Simulation summary

Q: What does v2-sregTM give for the (100) SrNiSiN surface (P4/nmm) (5.6 Å film)?
A: The work function is 3.26 eV.

Q: What does DFT-PBEsol give for a (110) film of TiV2 (about 9 Å thick, with Sc for the outermost Ti)?
A: The work function is 3.91 eV.